Within rev-vdW-DF2, the band of the O-H stretch of weakly hydrogen-bonded OH bonded to Si (one mode per cell) at the reacting site before the step O-H* + Ru(EtCp)(dmpd) → O-Ru(EtCp)* + Hdmpd (dmpd = 2,4-dimethylpentadienyl) on α-cristobalite SiO₂(101) with a single-silanol density of 4.9 nm⁻² (1.6 nm² cell) (remark: not checked against measurements) is found to have an IR intensity per cell with the field normal to the surface of 17 km/mol.

The band of the symmetric C-H stretch of CH3 bonded to Si (3 modes per cell) at the reacting site after the step SiMe3Cl → SiMe3* + Cl* on pristine Si(100) in the p(2×2) asymmetric-dimer structure (1.2 nm² cell) was studied in r2SCAN+rVV10 (remark: not checked against measurements; this method's intensities are noisy on Si and Ge, and weak ones by twofold or more; the product may have lower forms), where its IR intensity per cell with the field normal to the surface equals 1.7 km/mol.